When H2O adsorbed on a full inhibitor layer of 2,2,6,6-tetramethyl-3,5-heptanedione (enol) (bound by Hthd + OH* → C11H19O2* + H2O; 1.4 per nm²) on a-SiO₂ with a surface OH coverage of 4.1 per nm² (1.45 nm² surface unit cell) is calculated with transition-state theory on ωB97M-V//r2SCAN+rVV10 (remark: r2SCAN+rVV10 missed its lab check on layers' densities and losses; one patch of a glass that a learned potential made; the reference surface relaxed to a lower form; the slab has a lower form), the Arrhenius activation energy for molecular desorption (250 °C) is 0.33 eV, the log10 of the rate coefficient for molecular desorption in s⁻¹ at 150 °C is 11.4, the log10 of the rate coefficient for molecular desorption in s⁻¹ at 250 °C is 12.2, the log10 of the rate coefficient for molecular desorption in s⁻¹ at 350 °C is 12.7 and the log10 of the rate coefficient for molecular desorption in s⁻¹ at 450 °C is 13.0.

We ran transition-state theory on HSE06-D3(BJ)//r2SCAN+rVV10 on RuO4 adsorbed on a full inhibitor layer of butylamine (bound by BuNH2 → C4H11N*; 1.7 per nm²), less one molecule per cell, on non-crystalline Si₃N₄ with 4.3 surface NH₂ and 4.3 surface NH per square nanometer (1.16 nm² surface unit cell) (remark: not checked against measurements; a better pose may have been missed; one patch of a glass that a learned potential made; the adsorbed precursor is ionized, so this holds only at about one per cell; the slab has a lower form; with estimated vibrations) and found that its Arrhenius activation energy for molecular desorption (250 °C) is 0.68 eV, its log10 of the rate coefficient for molecular desorption in s⁻¹ at 150 °C is 7.3, its log10 of the rate coefficient for molecular desorption in s⁻¹ at 250 °C is 8.8 and its log10 of the rate coefficient for molecular desorption in s⁻¹ at 350 °C is 9.9.

When MoOF4 adsorbed on a full inhibitor layer of acetylacetone (enol) (bound by Hacac → C5H7O2* + ½ H2; 2.7 per nm²) on clean W(110) (1.48 nm² surface unit cell) is calculated with transition-state theory on optB88-vdW//r2SCAN+rVV10 (remark: not checked against measurements; the adsorbed precursor is ionized, so this holds only at about one per cell; with estimated vibrations), the Arrhenius activation energy for molecular desorption (400 °C) is 0.99 eV, the log10 of the rate coefficient for molecular desorption in s⁻¹ at 250 °C is 6.3, the log10 of the rate coefficient for molecular desorption in s⁻¹ at 400 °C is 8.5 and the log10 of the rate coefficient for molecular desorption in s⁻¹ at 550 °C is 9.8.

When PH3 adsorbed on a-HfO₂ with a surface OH coverage of 6.7 per nm² (1.19 nm² surface unit cell) is calculated with transition-state theory on optB88-vdW//r2SCAN+rVV10 (remark: not checked against measurements; one patch of a glass that a learned potential made), the Arrhenius activation energy for molecular desorption (250 °C) is 0.48 eV, the log10 of the rate coefficient for molecular desorption in s⁻¹ at 150 °C is 9.1, the log10 of the rate coefficient for molecular desorption in s⁻¹ at 250 °C is 10.2, the log10 of the rate coefficient for molecular desorption in s⁻¹ at 350 °C is 11.0 and the log10 of the rate coefficient for molecular desorption in s⁻¹ at 450 °C is 11.5.

When (1-ethyl-1,4-cyclohexadiene)(ethylbenzene)ruthenium adsorbed on a full inhibitor layer of aniline (bound by aniline → C6H6N* + ½ H2; 1.9 per nm²), less one molecule per cell, on clean Ru(0001) (1.57 nm² surface unit cell) is calculated with transition-state theory on rev-vdW-DF2//r2SCAN+rVV10 (remark: not checked against measurements; with estimated vibrations), the Arrhenius activation energy for molecular desorption (250 °C) is 2.56 eV, the log10 of the rate coefficient for molecular desorption in s⁻¹ at 150 °C is -13.3, the log10 of the rate coefficient for molecular desorption in s⁻¹ at 250 °C is -7.5 and the log10 of the rate coefficient for molecular desorption in s⁻¹ at 350 °C is -3.5.

When acetylacetone (enol) adsorbed on a-Al₂O₃ with a surface OH coverage of 7.2 per nm² (1.11 nm² surface unit cell) is calculated with transition-state theory on rev-vdW-DF2//r2SCAN+rVV10 (remark: not checked against measurements; one patch of a glass that a learned potential made; the slab has a lower form), the Arrhenius activation energy for molecular desorption (250 °C) is 1.16 eV, the log10 of the rate coefficient for molecular desorption in s⁻¹ at 150 °C is 5.0, the log10 of the rate coefficient for molecular desorption in s⁻¹ at 250 °C is 7.7, the log10 of the rate coefficient for molecular desorption in s⁻¹ at 350 °C is 9.5 and the log10 of the rate coefficient for molecular desorption in s⁻¹ at 450 °C is 10.7.

When TiCl4 adsorbed on a full inhibitor layer of bis(dimethylamino)dimethylsilane (bound by SiMe2(NMe2)2 + H* → SiC4H12N* + C2H7N; 2.0 per nm²), less one molecule per cell, on a-TiO₂ with a surface OH coverage of 4.1 per nm² (1.46 nm² surface unit cell) is calculated with transition-state theory on r2SCAN+rVV10 (remark: not checked against measurements; one patch of a glass that a learned potential made; with estimated vibrations), the Arrhenius activation energy for molecular desorption (250 °C) is 1.04 eV, the log10 A (s⁻¹), molecular desorption, 250 °C is 17.1, the log10 of the rate coefficient for molecular desorption in s⁻¹ at 150 °C is 4.7, the log10 of the rate coefficient for molecular desorption in s⁻¹ at 250 °C is 7.0 and the log10 of the rate coefficient for molecular desorption in s⁻¹ at 350 °C is 8.6.

We ran transition-state theory on r2SCAN+rVV10 on butanoic acid adsorbed on clean Mo(110) (1.12 nm² surface unit cell) and found that its Arrhenius activation energy for molecular desorption (250 °C) is 2.03 eV, its log10 A (s⁻¹), molecular desorption, 250 °C is 18.5, its log10 of the rate coefficient for molecular desorption in s⁻¹ at 150 °C is -5.8, its log10 of the rate coefficient for molecular desorption in s⁻¹ at 250 °C is -1.1, its log10 of the rate coefficient for molecular desorption in s⁻¹ at 350 °C is 2.0 and its log10 of the rate coefficient for molecular desorption in s⁻¹ at 450 °C is 4.2.